First-principles data

r2SCAN+rVV10 run on LiAsSe2 [Cc] finished: ΔE_f = -0.64 eV per atom
r2SCAN run on monoclinic In₃BrCl₂ [Cm] finished: ΔE_f = -0.85 eV per atom
r2SCAN+rVV10 run on beta-GaSe [P6₃/mmc] finished: ΔE_f = -0.68 eV per atom [observed: GaSe (phase not stated): formation enthalpy = -38.5 kcal/mol (298 K)]
r2SCAN+rVV10 run on monoclinic Na₂DyCl₅ [P2₁/c] finished: ΔE_f = -2.40 eV per atom
vdW-DF-cx run on Ba2AuI2 [P-3m1] finished: ΔE_f = -1.21 eV per atom
vdW-DF-cx run on monoclinic NbTe₂I₂ [C2/m] finished: ΔE_f = -0.39 eV per atom
PBE run on orthorhombic CsNi₄H₂Se₂ [Cmmm] finished: ΔE_f = -0.30 eV per atom
r2SCAN run on Nd3Cu4Ge4 [Immm] finished: ΔE_f = -0.66 eV per atom